Calculations on a C atom (bonded to 2 H and 2 C; one of 2 alike) of intact adsorbed BuSH on hydroxylated monoclinic HfO2 (-111) facet with 2.3 terminal OH and 2.3 μ-OH groups per nm² (coverage = 0.76/nm2) with PBEsol ΔSCF on r²SCAN+rVV10 geometries (remark: not checked against measurements) yield a core-level C 1s binding-energy shift (relative to C bonded to 2 H and 2 C in gaseous BuSH, 1.52 and 1.53 Å from its heavy neighbours) of -0.88 eV.
With r²SCAN ΔSCF on r²SCAN+rVV10 geometries, we obtain for a C atom (in C4H9S; bonded to 2 H, C and S) of reacted BuSH (split into C4H9S (on Mo) and H (on Mo)) on Mo(110)-(2×1) with 0.5 ML of O in threefold hollow sites (coverage = 0.89/nm2) (remark: not checked against measurements; other products may be lower) a core-level C 1s binding-energy shift (relative to C bonded to 2 H, C and S in gaseous BuSH, after adding the adsorbate-free surface's work function) of -1.56 eV, an initial-state part of the C 1s shift (relative to C bonded to 2 H, C and S in gaseous BuSH, after adding the adsorbate-free surface's work function) of 1.23 eV and a final-state (screening) part of the C 1s shift (relative to C bonded to 2 H, C and S in gaseous BuSH, after adding the adsorbate-free surface's work function) of -2.79 eV.
Calculations on a C atom (in a molecule with no bond to the surface; bonded to 3 H and C; 2.9 Å above the adsorbate-free surface's top heavy atom) of intact adsorbed (3-aminopropyl)triethoxysilane on amorphous SiO2 with 4.1 OH per nm² (coverage 0.69 per nm²) with HSE06 ΔSCF on r²SCAN+rVV10 geometries (remark: not checked against measurements; one small patch, and a learned potential made the glass; the surface is metastable, as it has a lower form) yield a core-level C 1s binding-energy shift (relative to C bonded to 3 H and C in gaseous APTES) of 0.71 eV.
With r²SCAN ΔSCF on r²SCAN+rVV10 geometries, we obtain for a C atom (in C14H17Ru; bonded to H and 2 C, and to Ir of the surface; one of 2 alike) of reacted Ru(EtCp)2 (split into C14H17Ru (on Ir) and H (on Ir)) on clean Ir(111) (coverage = 0.98/nm2) (remark: not checked against measurements; other products may be lower) an EB(C 1s) + Φ(adsorbate-free surface) − EB(C 1s of C bonded to H, 2 C and Ru in gaseous Ru(EtCp)2, heavy neighbors at 1.43, 1.43 and 2.18 Å) of -0.22 eV, an initial-state part of the C 1s shift (relative to C bonded to H, 2 C and Ru in gaseous Ru(EtCp)2, 1.43, 1.43 and 2.18 Å from its heavy neighbours, after adding the adsorbate-free surface's work function) of 2.18 eV and a final-state (screening) part of the C 1s shift (relative to C bonded to H, 2 C and Ru in gaseous Ru(EtCp)2, 1.43, 1.43 and 2.18 Å from its heavy neighbours, after adding the adsorbate-free surface's work function) of -2.40 eV.
Calculations on a C atom (in C4H10Al; bonded to 2 H, C and Al; one of 2 alike) of reacted AlEt3 (split into C4H10Al (on Si) and C2H5 (on Si)) on bare Si(100) in the p(2×2) buckled-dimer reconstruction (coverage = 0.85/nm2) with r²SCAN ΔSCF on r²SCAN+rVV10 geometries (remark: not checked against measurements; other products may be lower) yield a C 1s binding energy shift relative to C bonded to 2 H, C and Al in gas-phase triethylaluminum of -1.24 eV, an initial-state part of the C 1s shift (relative to C bonded to 2 H, C and Al in gaseous AlEt3) of 0.40 eV and a final-state (screening) part of the C 1s shift (relative to C bonded to 2 H, C and Al in gaseous AlEt3) of -1.64 eV.
Calculations on a C atom (in C6H5CoO; bonded to H, 2 C and Co; one of 5 alike) of reacted CoCp(CO)2 (split into C6H5CoO (on Ru) and CO (on Ru)) on clean Ru(0001) (coverage = 0.99/nm2) with PBEsol ΔSCF on r²SCAN+rVV10 geometries (remark: not checked against measurements; other products may be lower) yield a core-level C 1s binding-energy shift (relative to C bonded to H, 2 C and Co in gaseous CoCp(CO)2, after adding the adsorbate-free surface's work function) of -1.69 eV.
Calculations on a C atom (in C2H5S; bonded to 3 H and C) of the adsorbed product of the step OH* + EtSH → SEt* + H2O on OH-terminated anatase TiO2(001) (4.7 terminal OH nm⁻²) (coverage = 0.78/nm2) with PBEsol ΔSCF on r²SCAN+rVV10 geometries (remark: not checked against measurements; the real surface's full reconstruction is left out; the product may have lower forms) yield a C 1s core-level shift vs. C bonded to 3 H and C in gaseous EtSH of -1.11 eV.
Calculations on a C atom (in C4H11NSi; bonded to 3 H and C; one of 2 alike) of the adsorbed product of the step N-SiH2(NEt2)* + H → N-SiH2(NEtCHMe)* + H2 (earlier: SiH2(NEt2)2 binds at N-H and loses NEt2 as HNEt2) on β-Si3N4(0001) with 6.0 NH2 and 6.0 NH per nm² (coverage 0.67 per nm²) with r²SCAN ΔSCF on r²SCAN+rVV10 geometries (remark: not checked against measurements; the product may have lower forms) yield a core-level C 1s binding-energy shift (relative to C bonded to 3 H and C in gaseous SiH2(NEt2)2) of -0.86 eV, an initial-state part of the C 1s shift (relative to C bonded to 3 H and C in gaseous SiH2(NEt2)2) of -0.20 eV and a final-state (screening) part of the C 1s shift (relative to C bonded to 3 H and C in gaseous SiH2(NEt2)2) of -0.66 eV.
Calculations on a C atom (in CH3O2S; bonded to 3 H and S) of reacted MeSO3H (split into CH3O2S (on Ti) and OH (on Ti)) on bare TiN(100) (coverage 0.86 per nm²) with RPBE ΔSCF on r²SCAN+rVV10 geometries (remark: not checked against measurements; other products may be lower; the hole is probably overscreened in this small cell) yield a core-level C 1s binding-energy shift (relative to C bonded to 3 H and S in gaseous MeSO3H, after adding the adsorbate-free surface's work function) of -3.43 eV.
With r²SCAN ΔSCF on r²SCAN+rVV10 geometries, we obtain for a C atom (bonded to H and 2 C, and to Ti of the surface; one of 3 alike) of intact adsorbed Pt(MeCp)Me3 on clean C54 TiSi2(001) surface (coverage = 0.64/nm2) (remark: not checked against measurements; the thin slab distorts; the surface is metastable, as it has a lower form; partly dissociated, with a bond stretched by over 18%; at best metastable, as a reacted form is lower) a core-level C 1s binding-energy shift (relative to C bonded to H, 2 C and Pt in gaseous Pt(MeCp)Me3, 1.41, 1.43 and 2.33 Å from its heavy neighbours, after adding the adsorbate-free surface's work function) of -2.03 eV, an initial-state part of the C 1s shift (relative to C bonded to H, 2 C and Pt in gaseous Pt(MeCp)Me3, 1.41, 1.43 and 2.33 Å from its heavy neighbours, after adding the adsorbate-free surface's work function) of 0.27 eV and a final-state (screening) part of the C 1s shift (relative to C bonded to H, 2 C and Pt in gaseous Pt(MeCp)Me3, 1.41, 1.43 and 2.33 Å from its heavy neighbours, after adding the adsorbate-free surface's work function) of -2.30 eV.
With r²SCAN ΔSCF on r²SCAN+rVV10 geometries, we obtain for a C atom (in C4H11NSi; bonded to 3 H and C; C-C 1.51 Å) of reacted SiH3(NEt2) (split into C4H11NSi (on Al and Ru) and 2 × H (on Ru)) on RuAl(110) (clean surface) (coverage = 1.00/nm2) (remark: not checked against measurements; other products may be lower) a core-level C 1s binding-energy shift (relative to C bonded to 3 H and C in gaseous SiH3(NEt2), after adding the adsorbate-free surface's work function) of -1.18 eV, an initial-state part of the C 1s shift (relative to C bonded to 3 H and C in gaseous SiH3(NEt2), after adding the adsorbate-free surface's work function) of 1.43 eV and a final-state (screening) part of the C 1s shift (relative to C bonded to 3 H and C in gaseous SiH3(NEt2), after adding the adsorbate-free surface's work function) of -2.61 eV.
Calculations on the complex formed by O on a lattice site and Al on a lattice site in diamond (carbon) (charge -1, atom: C with 3 C at 1.48 to 1.55 Å and 1 Al at 2.23 Å, 2.2 Å from the defect) with HSE06 ΔSCF on r²SCAN geometries (remark: such values missed their lab check) yield a C 1s core-electron binding energy shift (ΔCEBE) relative to the pristine lattice of -3.76 eV.
Calculations on a C atom (bonded to 3 H and Ga, and to Al of the surface) of intact adsorbed GaMe3 on amorphous Al2O3 with 7.2 F per nm² (coverage 0.90 per nm²) with PBEsol ΔSCF on r²SCAN+rVV10 geometries (remark: not checked against measurements; one small patch, and a learned potential made the glass; the surface is metastable, as it has a lower form; at best metastable, as a reacted form is lower; a bond of the surface opens) yield a ΔBE(C 1s) vs. C bonded to 3 H and Ga in GaMe3(g) of 1.07 eV.
Calculations on a C atom (bonded to H, 2 C and Ru; C-C 1.42 to 1.47 Å, C-Ru 2.17 Å) of intact adsorbed Ru(EtCp)2 on clean W(110) (coverage = 0.88/nm2) with r²SCAN ΔSCF on r²SCAN+rVV10 geometries (remark: not checked against measurements; partly dissociated, with a bond stretched by over 18%) yield an EB(C 1s) + Φ(adsorbate-free surface) − EB(C 1s of C bonded to H, 2 C and Ru in gaseous Ru(EtCp)2, heavy neighbors at 1.43, 1.43 and 2.18 Å) of -0.64 eV, an initial-state part of the C 1s shift (relative to C bonded to H, 2 C and Ru in gaseous Ru(EtCp)2, 1.43, 1.43 and 2.18 Å from its heavy neighbours, after adding the adsorbate-free surface's work function) of 1.54 eV and a final-state (screening) part of the C 1s shift (relative to C bonded to H, 2 C and Ru in gaseous Ru(EtCp)2, 1.43, 1.43 and 2.18 Å from its heavy neighbours, after adding the adsorbate-free surface's work function) of -2.18 eV.
With PBEsol ΔSCF on r²SCAN+rVV10 geometries, we obtain for a C atom (in C2H6N; bonded to 3 H and N; one of 2 alike) of the adsorbed product of the step SiMe3(NMe2) → SiMe3* + NMe2* on bare bixbyite In2O3(111) (coverage 0.56 per nm²) (remark: not checked against measurements; the product may have lower forms) a C 1s binding energy shift vs. C bound to 3 H and N in gas-phase DMATMS of -0.77 eV.
With r²SCAN ΔSCF, we obtain for the complex formed by a P-for-Si substitution and a C-for-N substitution in sinoite (disilicon dinitride oxide) (charge 0, atom: C with 1 P at 1.65 Å and 2 Si at 1.78 Å, part of the defect) (remark: such values missed their lab check) a C 1s core-level binding energy shift relative to substitutional C on the N site in charge state -1 of 1.76 eV, an initial-state component of the C 1s XPS chemical shift, referenced to carbon substituting for nitrogen in the -1 charge state of 1.71 eV and a final-state screening term in ΔEB(C 1s) relative to C_N(q = -1) of 0.05 eV.